{"formula": "cluster of 6 Sn atoms on the 2×1-reconstructed Si(100) surface with one H adsorbed on each dimer atom", "case": "best structure from the search, no reaction with the substrate", "xc": "HSE06+D3(BJ)//r²SCAN+rVV10", "remark": "the same calculation in r2SCAN+rVV10 missed its lab check; the intact adatom is only metastable", "energy per atom to break the cluster up completely into isolated adatoms on the surface [eV]": 1.62}
{"formula": "Mg_5 cluster on a 1T-HfS2 monolayer", "case": "best structure from the search, no reaction with the substrate", "xc": "rev-vdW-DF2", "remark": "the same calculation in r2SCAN+rVV10 missed its lab check", "energy per atom to break the cluster up completely into isolated adatoms on the surface [eV]": -0.13, "adatom detachment energy (one atom, final state an isolated adatom) [eV]": 0.08, "formation energy per atom with respect to bulk metal [eV]": 0.16, "energy released per atom on forming the adsorbed cluster from free gas-phase atoms (positive if exothermic) [eV]": 1.21, "energy required to break up into separate 3- and 2-atom clusters on the surface [eV]": 0.10}
{"formula": "cluster of 4 Nb atoms on the bare MgO(100) surface", "case": "best structure from the search, no reaction with the substrate", "xc": "PBEsol", "remark": "the same calculation in r2SCAN+rVV10 missed its lab check", "energy per atom to break the cluster up completely into isolated adatoms on the surface [eV]": 3.27, "adatom detachment energy (one atom, final state an isolated adatom) [eV]": 5.25, "formation energy per atom with respect to bulk metal [eV]": 2.70, "energy required to break up into separate 2- and 2-atom clusters on the surface [eV]": 3.92}
{"formula": "Ta_5/SiO2(101) (α-cristobalite, 2.4 OSiMe3 nm⁻², 2.4 OH nm⁻²)", "case": "best structure from the search, no reaction with the substrate", "xc": "r²SCAN+rVV10", "remark": "this method missed its lab check; an atom lies within the surface; may include a change of the surface itself; rests on an intact structure that is metastable against reacting with the surface", "energy per atom to break the cluster up completely into isolated adatoms on the surface [eV]": 4.08, "adatom detachment energy (one atom, final state an isolated adatom) [eV]": 5.90}
{"formula": "2-atom Zn nucleus on an Ir(111) substrate", "case": "best structure from the search, no reaction with the substrate", "xc": "PBEsol", "remark": "the same calculation in r2SCAN+rVV10 missed its lab check", "energy per atom to break the cluster up completely into isolated adatoms on the surface [eV]": 0.01, "adatom detachment energy (one atom, final state an isolated adatom) [eV]": 0.02, "formation energy per atom with respect to bulk metal [eV]": -0.36, "energy released per atom on forming the adsorbed cluster from free gas-phase atoms (positive if exothermic) [eV]": 1.95}
{"formula": "a 5-atom Mn cluster on bare C54-TiSi2(001)", "case": "lowest form found, unreacted with the surface", "xc": "PBEsol", "remark": "the same calculation in r2SCAN+rVV10 missed its lab check; rests on an intact structure that is metastable against reacting with the surface; the thin slab distorts; the surface is metastable, as it has a lower form", "energy per atom to break the cluster up completely into isolated adatoms on the surface [eV]": 0.60, "adatom detachment energy (one atom, final state an isolated adatom) [eV]": 0.55, "energy released per atom on forming the adsorbed cluster from free gas-phase atoms (positive if exothermic) [eV]": 3.68, "energy required to break up into separate 3- and 2-atom clusters on the surface [eV]": 0.29}
{"formula": "cluster of 5 Al atoms on the clean rutile TiO2(110) surface", "case": "best structure from the search, no reaction with the substrate", "xc": "PBEsol", "remark": "the same calculation in r2SCAN+rVV10 missed its lab check; an atom lies within the surface; the lowest form lies wholly beneath the top layer; the intact adatom is only metastable; the program warned about an electronic state; depends on the slab's thickness", "energy per atom to break the cluster up completely into isolated adatoms on the surface [eV]": -0.66, "adatom detachment energy (one atom, final state an isolated adatom) [eV]": -1.06}
{"formula": "a 3-atom Ir cluster on monolayer h-BN", "case": "lowest form found, unreacted with the surface", "xc": "rev-vdW-DF2", "remark": "the same calculation in r2SCAN+rVV10 missed its lab check", "energy per atom to break the cluster up completely into isolated adatoms on the surface [eV]": 2.31}
{"formula": "cluster of 3 Nb atoms on the bare RuAl(110) surface", "case": "best structure from the search, no reaction with the substrate", "xc": "PBEsol", "remark": "the same calculation in r2SCAN+rVV10 missed its lab check", "energy per atom to break the cluster up completely into isolated adatoms on the surface [eV]": -0.14, "adatom detachment energy (one atom, final state an isolated adatom) [eV]": 0.07, "formation energy per atom with respect to bulk metal [eV]": 0.59}
{"formula": "In_2 on F-terminated TiN(111), F filling every site of the next N layer", "case": "best structure from the search, no reaction with the substrate", "xc": "RPBE", "remark": "the same calculation in r2SCAN+rVV10 missed its lab check; an idealized termination", "energy per atom to break the cluster up completely into isolated adatoms on the surface [eV]": 0.05, "adatom detachment energy (one atom, final state an isolated adatom) [eV]": 0.09, "energy released per atom on forming the adsorbed cluster from free gas-phase atoms (positive if exothermic) [eV]": 0.78}
{"formula": "cluster of 3 Sn atoms on the bare GaAs(110) surface", "case": "best structure from the search, no reaction with the substrate", "xc": "PBEsol", "remark": "the same calculation in r2SCAN+rVV10 missed its lab check; the flat form isn't level", "energy per atom to break the cluster up completely into isolated adatoms on the surface [eV]": 0.24, "adatom detachment energy (one atom, final state an isolated adatom) [eV]": 0.38}
{"formula": "5-atom Mg nucleus on an Al(111) substrate", "case": "best structure from the search, no reaction with the substrate", "xc": "PBEsol", "remark": "the same calculation in r2SCAN+rVV10 missed its lab check", "energy per atom to break the cluster up completely into isolated adatoms on the surface [eV]": 0.31, "adatom detachment energy (one atom, final state an isolated adatom) [eV]": 0.42, "formation energy per atom with respect to bulk metal [eV]": 0.21, "energy released per atom on forming the adsorbed cluster from free gas-phase atoms (positive if exothermic) [eV]": 1.51, "energy required to break up into separate 3- and 2-atom clusters on the surface [eV]": 0.59}
{"formula": "clean Ta-terminated θ-TaN(0001) surface with an adsorbed Zn_6 cluster", "case": "best structure from the search, no reaction with the substrate", "xc": "r²SCAN+rVV10", "remark": "this method missed its lab check; a larger cell may hold a lower, longer shape; the program warned about an electronic state; the slab's magnetism may be an artefact", "energy per atom to break the cluster up completely into isolated adatoms on the surface [eV]": 0.00, "adatom detachment energy (one atom, final state an isolated adatom) [eV]": 0.05, "formation energy per atom with respect to bulk metal [eV]": -0.58, "energy released per atom on forming the adsorbed cluster from free gas-phase atoms (positive if exothermic) [eV]": 2.27, "energy required to break up into separate 4- and 2-atom clusters on the surface [eV]": 0.30, "energy required to break up into separate 3- and 3-atom clusters on the surface [eV]": 0.18}
{"formula": "2-atom Nb nanocluster on Ru(0001) with O occupying 25% of the hcp hollows in a (2×2) superstructure", "case": "minimum-energy geometry found, adsorbate–surface reaction allowed", "xc": "RPBE", "remark": "the same calculation in r2SCAN+rVV10 missed its lab check; it reacts with the surface, and a lower structure may well be missing", "energy per atom to break the cluster up completely into isolated adatoms on the surface [eV]": 0.67, "formation energy per atom with respect to bulk metal [eV]": -1.55, "energy released per atom on forming the adsorbed cluster from free gas-phase atoms (positive if exothermic) [eV]": 7.94}
{"formula": "a 6-atom Ag cluster on monolayer 1T-SnS2", "case": "lowest form found, unreacted with the surface", "xc": "rev-vdW-DF2", "remark": "the same calculation in r2SCAN+rVV10 missed its lab check", "energy per atom to break the cluster up completely into isolated adatoms on the surface [eV]": 0.22, "adatom detachment energy (one atom, final state an isolated adatom) [eV]": 0.38, "formation energy per atom with respect to bulk metal [eV]": 0.84, "energy released per atom on forming the adsorbed cluster from free gas-phase atoms (positive if exothermic) [eV]": 1.93, "energy required to break up into separate 4- and 2-atom clusters on the surface [eV]": 0.95, "energy required to break up into separate 3- and 3-atom clusters on the surface [eV]": 0.64}
{"formula": "3-atom Sb nucleus on an Ag(111) substrate", "case": "best structure from the search, no reaction with the substrate", "xc": "RPBE", "remark": "the same calculation in r2SCAN+rVV10 missed its lab check", "energy per atom to break the cluster up completely into isolated adatoms on the surface [eV]": 0.43, "adatom detachment energy (one atom, final state an isolated adatom) [eV]": 0.81, "energy released per atom on forming the adsorbed cluster from free gas-phase atoms (positive if exothermic) [eV]": 2.47}
{"formula": "Pt_3 adsorbed on the (2×1) O/W(110) surface with 0.50 ML O in triply coordinated sites", "case": "best structure from the search, no reaction with the substrate", "xc": "r²SCAN+rVV10", "remark": "this method missed its lab check; rests on an intact structure that is metastable against reacting with the surface", "energy per atom to break the cluster up completely into isolated adatoms on the surface [eV]": 0.18, "adatom detachment energy (one atom, final state an isolated adatom) [eV]": 0.41, "formation energy per atom with respect to bulk metal [eV]": 0.13, "energy released per atom on forming the adsorbed cluster from free gas-phase atoms (positive if exothermic) [eV]": 5.98}
{"formula": "2-atom Mg nucleus on a Ta(110) substrate", "case": "best structure from the search, no reaction with the substrate", "xc": "r²SCAN+rVV10", "remark": "this method missed its lab check", "energy per atom to break the cluster up completely into isolated adatoms on the surface [eV]": -0.03, "adatom detachment energy (one atom, final state an isolated adatom) [eV]": -0.05, "formation energy per atom with respect to bulk metal [eV]": -0.52, "energy released per atom on forming the adsorbed cluster from free gas-phase atoms (positive if exothermic) [eV]": 2.33}
{"formula": "supported Zn_2 cluster on bare β-phase Si3N4(0001)", "case": "best structure from the search, no reaction with the substrate", "xc": "HSE06+D3(BJ)//r²SCAN+rVV10", "remark": "the same calculation in r2SCAN+rVV10 missed its lab check; the intact adatom is only metastable; the surface is metastable, as it has a lower form; the flat form isn't level", "energy per atom to break the cluster up completely into isolated adatoms on the surface [eV]": 0.02, "adatom detachment energy (one atom, final state an isolated adatom) [eV]": 0.03}
{"formula": "monolayer MoTe2 with an adsorbed Re_3 cluster", "case": "best structure from the search, no reaction with the substrate", "xc": "PBEsol", "remark": "the same calculation in r2SCAN+rVV10 missed its lab check; an atom lies within the surface; includes the cost of raising sunken adatoms to the surface; rests on an intact structure that is metastable against reacting with the surface; a cluster changed between flat and heaped in this method; the flat form isn't level", "energy per atom to break the cluster up completely into isolated adatoms on the surface [eV]": -0.83, "adatom detachment energy (one atom, final state an isolated adatom) [eV]": 0.82}
{"formula": "a 4-atom In cluster on Mo(110), with half a layer of O in threefold hollows (2×1)", "case": "lowest form found, unreacted with the surface", "xc": "r²SCAN+rVV10", "remark": "this method missed its lab check", "energy per atom to break the cluster up completely into isolated adatoms on the surface [eV]": 0.09, "adatom detachment energy (one atom, final state an isolated adatom) [eV]": 0.02, "energy released per atom on forming the adsorbed cluster from free gas-phase atoms (positive if exothermic) [eV]": 2.83, "energy required to break up into separate 2- and 2-atom clusters on the surface [eV]": 0.01}
{"formula": "monolayer MoSe2 with an adsorbed Bi_5 cluster", "case": "best structure from the search, no reaction with the substrate", "xc": "rev-vdW-DF2", "remark": "the same calculation in r2SCAN+rVV10 missed its lab check", "energy per atom to break the cluster up completely into isolated adatoms on the surface [eV]": 1.89, "adatom detachment energy (one atom, final state an isolated adatom) [eV]": 1.44, "energy released per atom on forming the adsorbed cluster from free gas-phase atoms (positive if exothermic) [eV]": 2.30, "energy required to break up into separate 3- and 2-atom clusters on the surface [eV]": 2.12}
{"formula": "W_2 on clean Si0.5Ge0.5(100) p(2×2) (buckled-dimer reconstruction)", "case": "minimum-energy geometry found, adsorbate–surface reaction allowed", "xc": "r²SCAN+rVV10", "remark": "this method missed its lab check; may include a change of the surface itself; it reacts with the surface, and a lower structure may well be missing", "energy per atom to break the cluster up completely into isolated adatoms on the surface [eV]": 0.50}